{"compound": "WSe₂:Nb ([Nb] = 10^20.7 cm⁻³, growth temperature 1100 °C, anion share 0.45)", "method": "HSE06 defect energies with mass action", "log₁₀ of the valence-band hole concentration in cm⁻³": 20.70, "log10 of the solid solubility limit in atoms/cm³": 21.03, "μ − μ_sat [eV]": -0.228}
{"compound": "4H-SiC, doped with 10^18.8 cm⁻³ B, grown at 1350 °C with anion share 0.6 and 10^−1 bar of hydrogen", "method": "r2SCAN", "remark": "hydrogen from H2 or its compound with the anion, whichever gives it the lower chemical potential", "log₁₀ of the valence-band hole concentration in cm⁻³": 17.95, "acceptor ionisation energy [eV]": 0.165, "log10 of the compensating charge concentration in cm⁻³": 14.73, "μ − μ_sat [eV]": 0.391}